At the r2SCAN meta-GGA level, Pd5PtBi2 (Pbam) shows an interband ε2 (3 eV) of 13 and an interband ε2 (5 eV) of 8.2. According to r2SCAN meta-GGA, Sn2Ti6C (Fm-3m, No. 225) has an interband ε2 (3 eV) of 11 and an interband ε2 (5 eV) of 9.1. According to r2SCAN+rVV10, Au2ZnSiTe4 (I-42m, No. 121) has an interband ε2 (3 eV) of 11 and an interband ε2 (5 eV) of 8.9. According to r2SCAN meta-GGA, RhNiY2 (P21/m, No. 11) has an interband ε2 (3 eV) of 13 and an interband ε2 (5 eV) of 5.2. At the r2SCAN meta-GGA level, HfNb2Pd5Pt4 (I4/mmm) shows an interband ε2 (3 eV) of 27 and an interband ε2 (5 eV) of 9.0. According to r2SCAN meta-GGA, LaNi5B2 (Immm) has an interband ε2 (0.5 eV) of 53, an interband ε2 (0.75 eV) of 38, an interband ε2 (1 eV) of 38, an interband ε2 (1.25 eV) of 41, an interband ε2 (1.5 eV) of 37 and an interband ε2 (2 eV) of 24. At the r2SCAN meta-GGA level, Pt2BaSb2 (C2/m, No. 12) shows an interband ε2 (3 eV) of 8.7 and an interband ε2 (5 eV) of 8.1. According to r2SCAN meta-GGA, HfIr6Al5 (Immm) has an interband ε2 (3 eV) of 13 and an interband ε2 (5 eV) of 10. At the r2SCAN meta-GGA level, Ag8Sr3 (Immm, No. 71) shows an interband ε2 (3 eV) of 3.7 and an interband ε2 (5 eV) of 3.6. At the r2SCAN meta-GGA level, Sn3Pd7 (C2/m, No. 12) shows an interband ε2 (0.5 eV) of 50, an interband ε2 (0.75 eV) of 38, an interband ε2 (1 eV) of 32, an interband ε2 (1.25 eV) of 28, an interband ε2 (1.5 eV) of 25 and an interband ε2 (2 eV) of 18. At the r2SCAN meta-GGA level, ZnPtLa2 (P21/m, No. 11) shows an interband ε2 (0.5 eV) of 85, an interband ε2 (0.75 eV) of 52, an interband ε2 (1 eV) of 40, an interband ε2 (1.25 eV) of 31, an interband ε2 (1.5 eV) of 22 and an interband ε2 (2 eV) of 10. According to r2SCAN meta-GGA, Ga2ZnCu5 (I4/mmm, No. 139) has an interband ε2 (3 eV) of 11 and an interband ε2 (5 eV) of 7.2. According to r2SCAN meta-GGA, CoY3Sr (Pm-3m, No. 221) has an interband ε2 (0.5 eV) of 63, an interband ε2 (0.75 eV) of 31, an interband ε2 (1 eV) of 23, an interband ε2 (1.25 eV) of 18, an interband ε2 (1.5 eV) of 21 and an interband ε2 (2 eV) of 17. According to r2SCAN meta-GGA, Al2GaPd5 (Pbam, No. 55) has an interband ε2 (0.5 eV) of 55, an interband ε2 (0.75 eV) of 66, an interband ε2 (1 eV) of 56, an interband ε2 (1.25 eV) of 34, an interband ε2 (1.5 eV) of 25 and an interband ε2 (2 eV) of 17. According to r2SCAN meta-GGA, Al4Pt13Y6 (Im-3m, No. 229) has an interband ε2 (3 eV) of 16 and an interband ε2 (5 eV) of 6.1. According to r2SCAN meta-GGA, Rh4Sr2Ge3Sb (P-4m2, No. 115) has an interband ε2 (3 eV) of 8.9 and an interband ε2 (5 eV) of 6.1.